Simulation summary

lutetium copper sulfide (LuCu₅S₄) in C2/m, #12 was studied in r²SCAN, where its net magnetic moment equals 0.00 μB per atom.